Computed values

Crystal & Space group & Case & Method & Result \\
\hline
KHgF$_3$ & Pm$\bar{3}$m & - & GGA-PBEsol & ρ 5.319 g/cc; average nearest-neighbour interatomic distance 2.450 Å; unit-cell parameter a 4.525 Å; mean distance d$_{avg}$ of the 6 nearest atoms from the Hg site 2.262 Å \\
Na3RbK2Bi2 & P3m1 & - & r²SCAN & ρ 3.407 g/cc; average nearest-neighbour interatomic distance 3.308 Å; unit-cell parameter a 6.013 Å; c-axis length 10.13 Å; mean distance d$_{avg}$ of the 11 nearest atoms from the Na site 3.749 Å \\
K$_2$TaBr$_6$ & Fm$\bar{3}$m & +2.4% [110] uniaxial strain & r²SCAN & ρ 4.218 g/cc; average nearest-neighbour interatomic distance 2.811 Å; smallest first-neighbour distance of potassium 3.690 Å; d$_{max}$ from K to its first coordination shell 3.795 Å; average Poisson strain -0.683 % \\
MgYAg$_2$ & P6$_3$/mmc & - & r²SCAN & ρ 6.286 g/cc; average nearest-neighbour interatomic distance 2.880 Å; unit-cell parameter a 4.714 Å; c-axis length 9.030 Å; mean distance d$_{avg}$ of the 11 nearest atoms from the Ag site 3.016 Å \\